Calculations on SiO2 (space group C2) with PBE (remark: doubtful) yield a hole mass (harmonic mean over directions) of 4.746 m_e.

Calculations on rhombohedral SnBi<sub>2</sub>CaO<sub>6</sub> (space group R-3, No. 148) (ε<sub>biax</sub> = -0.75% in the (0001) plane) with AM05 (remark: doubtful) yield a hole mass (harmonic mean over directions) of 4.956 m_e.

With PBEsol, we obtain for orthorhombic TiHfAl<sub>4</sub>O<sub>10</sub> (space group Amm2, No. 38) (ε<sub>biax</sub> = +1.2% in the (001) plane) a hole mass (harmonic mean over directions) of 1.083 m_e, an energy relative to the unstrained cell of 3.202 meV/atom and a mean in-plane stress, positive in tension of 4.291 GPa.

Calculations on α-cristobalite-like CO<sub>2</sub> (space group P4<sub>1</sub>2<sub>1</sub>2, No. 92) with PBE yield a hole mass (harmonic mean over directions) of 1.465 m_e.

Calculations on monoclinic ScLiAs<sub>2</sub>O<sub>7</sub> (space group C2, No. 5) (+1.2% [100] uniaxial strain) with PBE yield a hole mass (harmonic mean over directions) of 3.284 m_e.

Calculations on beta-TaNO (space group P2<sub>1</sub>/c, No. 14) (+0.75% [100] uniaxial strain) with PBE (remark: doubtful) yield a hole mass (harmonic mean over directions) of 1.184 m_e.

Calculations on tetragonal B<sub>2</sub>PN (space group P-4m2, No. 115) with PBE yield a hole mass (harmonic mean over directions) of 0.279 m_e.

With PBE, we obtain for MgZnO2 (space group P3m1) (+3% biaxial strain in the (0001) plane) a hole mass (harmonic mean over directions) of 1.236 m_e.

Calculations on monoclinic Ta<sub>2</sub>InLuO<sub>8</sub> (space group P2, No. 3) with PBEsol (remark: doubtful) yield a hole mass (harmonic mean over directions) of 1.549 m_e.

With r²SCAN, we obtain for tetragonal NbBiSr<sub>2</sub>O<sub>6</sub> (space group I4/m, No. 87) a hole mass (harmonic mean over directions) of 0.428 m_e.

With r²SCAN+rVV10, we obtain for orthorhombic NbBiCa<sub>2</sub>O<sub>6</sub> (space group Amm2, No. 38) (remark: doubtful) a hole mass (harmonic mean over directions) of 1.515 m_e.

With PBE, we obtain for cubic TiZrPbSrO<sub>6</sub> (space group F-43m, No. 216) (+3.6% biaxial strain in (001), no Poisson relaxation) (remark: doubtful) a hole mass (harmonic mean over directions) of 1.745 m_e.

With SCAN, we obtain for trigonal K<sub>3</sub>Cl<sub>2</sub>Br (space group P-3m1, No. 164) a hole mass (harmonic mean over directions) of 1.436 m_e.

With PBE, we obtain for rhombohedral Al<sub>2</sub>PAs (space group R3m, No. 160) a hole mass (harmonic mean over directions) of 0.286 m_e.

Calculations on Ge4Se3Te (space group Pm) with vdW-DF-cx yield a hole mass (harmonic mean over directions) of 0.356 m_e.

With PBEsol, we obtain for monoclinic Y<sub>2</sub>La<sub>4</sub>O<sub>9</sub> (space group C2/m, No. 12) (ε<sub>biax</sub> = -0.75% in the (001) plane) a hole mass (harmonic mean over directions) of 1.643 m_e, an energy relative to the unstrained cell of 1.473 meV/atom and a mean in-plane stress, positive in tension of -1.882 GPa.